DFT results

Formula; System; Theory; Remark; C_Q (e²qQ/h) of ⁷¹Ga [MHz]
am-InGaZnO4; "Ga atom (bonded to 4 O; 3.02 Å from the defect) at an O vacancy holding one H (charge -1; as H on metal; the missing O was bonded to 1 Ga and 2 Zn; nearest metals Zn at 1.9 Å, Ga at 2.0 Å, Zn at 2.1 Å, Ga at 2.6 Å and Zn at 2.9 Å)"; HSE06 on r2SCAN geometries; "such values missed their lab check; a learned potential made the glass; metals trap two of the electrons, and in HSE06 such forms are almost never as stable as charge +1; includes a lasting rearrangement of the glass"; -17.7